Computed values

monoclinic ZrHf2N4 (space group Pm) was studied in GGA-PBE, where its formation enthalpy equals -1.47 eV per atom.